Calculated properties

* orthorhombic AlMnF5 (space group Immm): HSE06 (remark: without LO-TO splitting) top optical phonon 655 cm-1
* ZnCdSe2 (space group P4/mmm): PBEsol (remark: without LO-TO splitting) top optical phonon 182 cm-1
* tetragonal CaBaF4 (space group I41/amd), on the lattice of SrCaF4: PET-MAD-S 1.6 (machine-learned potential) (remark: without LO-TO splitting) top optical phonon 417 cm-1
* tetragonal AgMoHf2 (space group P4/mmm): PET-MAD-S 1.6 (machine-learned potential) (remark: without LO-TO splitting) top optical phonon 212 cm-1